We ran PBEsol, with independent particles on tetragonal Cu1 P1 Zr4 (P4/mcc, tetragonal) (gap: HSE06, wavelength: 193, period: 100, width: 30, height: 150) and found that its optical constant n of the film at a wavelength of 193 nm is 1.64 and its k_film(193 nm) is 2.19.
We ran DFT (r2SCAN) on Hf3Ni3Sb4 (I-43d) and found that its mean free path above which phonons carry half of the heat at 300 K (Boltzmann transport, r²SCAN) is 43.3 nm and its τ_4ph⁻¹/τ_tot⁻¹ for heat-carrying modes (r2SCAN-BTE, T = 300 K) is 3.8 %.
We ran DFT (r2SCAN) on orthorhombic Ag1 Cu2 P1 S4 (Pmn21, orthorhombic) and found that its maximum electromechanical coupling coefficient k_t² is 0.7 %, its d33,max is 3.3 pC/N, its piezoelectric coefficient e33 along the direction of its maximum is 0.29 C m⁻², its maximum e31,f is 0.28 C m⁻², its maximum piezoelectric voltage constant g33 is 38.7 mV m/N and its highest thin-film figure of merit for energy harvesting (e31,f²/ε) is 0.9 GPa.
We ran DFT (r2SCAN) on Zn2SiO4-III (Pnma) and found that its high-frequency dielectric constant ε∞ (r2SCAN) is 3.00.
We ran DFT (r2SCAN) on monoclinic In3 Pd1 Sr2 (Cm, monoclinic) and found that its calculated band gap Eg is 0.00 eV.
We ran DFT (r2SCAN) on tetragonal ordered Mg0.25Zn0.75Se (I-42m, tetragonal) and found that its largest principal value of the r2SCAN BTE lattice thermal conductivity tensor at 300 K is 12.94 W m⁻¹ K⁻¹.
When CuMg2InS4 (I-42m) is calculated with DFT (r2SCAN), the calculated band gap Eg is 1.53 eV.
When wurtzite-derived zinc silicon nitride is calculated with BSE on r2SCAN, the linear dichroism at the N 1s absorption edge is 1.35 Mb and the E_CBM − E_peak for the first N K-edge XANES peak (BSE) is -1.0 eV.
We ran r2SCAN+rVV10 on trigonal In1 Sb2 Se3 (P-3m1, trigonal) and found that its G is 11 GPa and its E-modulus is 31 GPa.
We ran r2SCAN+rVV10 on rhombohedral I1 Sb2 Te1 (R-3m, rhombohedral) and found that its atomic volume is 35.2 Å³ per atom.
When orthorhombic S2 Y3 Zn1 (Immm, orthorhombic) is calculated with r2SCAN with the coupling to phonons, the r2SCAN electronic specific heat coefficient γ, including any spin-orbit correction is 7.91 mJ/(mol K²).
We ran DFT (r2SCAN) on tetragonal Be2 Er2 Ge1 O7 (P-421m, tetragonal) and found that its formation energy per atom is -3.16 eV/atom.